With r²SCAN, we obtain for neutral v_Sr in Bi5ISr8 in I-4 (Sr-rich) a defect formation energy of 2.9 eV. With r²SCAN, we obtain for Ge4Ir4Na3(211) surface in I-43m a surface energy of 1.2 J/m². With r²SCAN, we obtain for a dilute Mo solute in Sc3Si5 in P-62m a heat of solution of Mo of 0.07 eV, a heat of solution of Mo at saturation of 1.49 eV and a change of volume by one atom of Mo of 5.1 Å³. With r²SCAN, we obtain for MnPt2Ta in P4/mmm a largest atomic moment of 4.07 μB, a magnetisation of 0.00 T, a size of the spin polarisation at Fermi level of 0.00 % and a lead of parallel spins over the best other order of -156 meV per magnetic atom. Calculations on AgHg2GaSe4 in I-42m with HSE yield a calculated band gap of 0.6 eV. With HSE, we obtain for La2SnO in Cmcm a calculated band gap of 0.0 eV. Calculations on MnN3Na3Sr in P-31m with r²SCAN yield a volume of 18 Å³ per atom. With r²SCAN, we obtain for AgAu(10-11) surface in R-3m a work function of 4.7 eV. Calculations on Zn2GaVN4 in I-4 with r²SCAN yield a density of 5.60 g/cm³ and a cohesive energy of 4.30 eV/atom. Calculations on Cs2F6Nb in P-3m1 with HSE yield a calculated band gap of 2.4 eV. Calculations on FeIr8 in I4/mmm with r²SCAN yield a volume of 14 Å³ per atom. Calculations on geikielite (MgTiO3) in R-3 with derived from a search for surface states (r²SCAN) (remark: may differ on a face or cut of like energy) yield a share of the crystal's semilocal gap that the face keeps of 89 %. Calculations on AlC2Nb4(130) surface in Cmcm with GGA-PBEsol yield a surface energy of 2.3 J/m². Calculations on Ag8In24P16Te16Zn in Cm (no spin) with r²SCAN+rVV10 yield a volume of 29 Å³ per atom. With r²SCAN, we obtain for the (0001) surface of Hf3ZnC2 in P63/mmc an adsorption energy of O by r2SCAN of -3.829 eV. Calculations on AsHO3Si in Pnma with r²SCAN+D4 yield an exfoliation energy of 15.4 meV/Å². With r²SCAN, we obtain for Ho5Tl3(10-12) surface in P63/mcm a surface energy of 1.0 J/m². With r²SCAN, we obtain for YTe2 in C2/m a volume of 34 Å³ per atom. With r²SCAN+rVV10, we obtain for As4Ba3(010) surface in Fdd2 a surface energy of 0.6 J/m². With r²SCAN+rVV10, we obtain for As4La5Se in Immm a density of 6.11 g/cm³, an energy above competing phases of 4 meV/atom, a cohesive energy of 5.57 eV/atom and a states at Fermi level of 0.23 per eV per atom. Calculations on zinc indium telluride in I-4 with r²SCAN+rVV10 yield a calculated least direct gap of 1.37 eV. As measured, ZnIn2Te4 (I-4) has a smallest direct gap of 1.87 eV (reflectivity). Calculations on Ga2TiZn(101) surface in P4/mmm with r²SCAN yield a surface energy of 1.5 J/m². With HSE, we obtain for K16Si8TeSe7S16 in Cm a calculated band gap with spin-orbit coupling of 3.28 eV. Calculations on double perovskite Ca2InO6Ta(010) surface with r²SCAN yield a surface energy of 1.4 J/m².